DFT results

1. rutile TiO<sub>2</sub>, W<sub>Ti</sub> defect, net charge +2 e: r2SCAN (remark: such values missed their lab check, which had only other elements) initial-state Ti 2p binding-energy shift from the perfect crystal (mean over 2 atoms 3.0 Å from the defect's centre) 0.06 eV